Calculated properties

optB88-vdW on rev-vdW-DF2 geometries run on bare W(110), ordered monolayer of the carboxylic acid C7H6O2 (R-COOH → RCOO* + ½ H2, R = phenyl), 4.72 molecules per nm², 2 per cell (remark: not checked against measurements) finished: energy of reaction per attached molecule starting from the unfunctionalised substrate and the gas (negative if downhill) = -2.75 eV
ωB97M-V/SMD//B3LYP-D4 with 12 explicit outer waters and a learned potential's vibrations run on the aqueous conversion of [Mn(H2O)6]²⁺ (octahedral, sextet) to [Mn(H2O)7]²⁺ (capped trigonal prismatic, sextet), balanced by liquid water (remark: not checked against measurements; unsure by about 10 kJ/mol) finished: standard Gibbs free energy change at 25 °C = 14.0 kJ/mol
r2SCAN+rVV10 run on M-phase (P21/c) ZrO2 (111) film with 5 layers of metal ions and vacuum on both sides, with 3 NH3 taken up on each face per 49 Å² cell (remark: not checked against measurements) finished: separation of cation layers 1 and 2 (layer 1 outermost, mean of the two faces) = 2.839 Å, separation of cation layers 2 and 3 (layer 1 outermost, mean of the two faces) = 2.846 Å
r2SCAN+rVV10//PBE0-D3(BJ) run on gas-phase reaction Al(CH3CH(CH2)CH3)2(iPr-amd) → Al(CH3CH(CH2)CH3)2 + iPr-amd, iPr-amd: N,N'-diisopropylacetamidinate (remark: not checked against measurements) finished: ΔH_rxn at 298 K = 490.5 kJ/mol
DD-RSH-CAM run on bixbyite indium(III) oxide, Mo(i) center (remark: a lower state may be missing; this method missed its lab check on levels) finished: 0–0 transition energy for electron capture starting from charge state +5 = 1.99 eV, relaxation energy E_rel (electron capture, initial charge +5) = 1.03 eV, mean energy of the phonons coupled to electron capture by a center of charge +5 = 74 meV, Huang–Rhys factor (lower bound) for electron capture in the +5 charge state = 13.9, classical barrier for electron capture by multiphonon emission at a center of charge +5 = 0.23 eV, photoluminescence peak energy for radiative recombination of a conduction-band electron with the defect in charge state +5 = 0.96 eV
transition-state theory on r2SCAN+rVV10 run on hydrogen-covered Si(001)-(2×1) surface, apart from the reaction site, with one carbon atom directly underneath that site, reaction Cl* + H* → HCl(g) (recombinative desorption) at neighbouring atoms of two dimers in one row (Si-Cl and Si-H), 2.36 nm² cell (remark: this method missed its lab check on barriers; the products lie above the transition state; the saddle may be that of another motion) finished: log10 of k in 1/s for the activated step at a temperature of 400 °C = -9.2, log10 of k in 1/s for the activated step at a temperature of 600 °C = -4.0, log10 of k in 1/s for the activated step at a temperature of 800 °C = -0.6, log10 of k in 1/s for the activated step at a temperature of 1000 °C = 1.6
HSE06 on r2SCAN geometries run on InGaZnO4:Al (R3m, 11.1% substitution on the Zn site, [Al] = 1.4×10²¹ cm⁻³), crystal with Ga and Zn in separate layers, periodic array of neutral dopants, at the undoped r2SCAN lattice, no spin-orbit coupling (remark: not checked against measurements) finished: no. of mobile electrons per dopant atom = 1, computed E_g (undoped host) = 2.995 eV
RPBE on rescaled rev-vdW-DF2 geometries run on indiffusion of atomic hydrogen at the aluminum/scandium-terminated Al3Sc(111) surface, the most weakly bound atom of an adsorbed layer of 10.3 H atoms/nm² (9 per cell), with the others left on the surface, from its most stable site on the surface to that up to 2.15 Å deep (remark: not checked against measurements; the saddle leads to a state with another adatom moved) finished: overall energy barrier without zero-point correction = 0.58 eV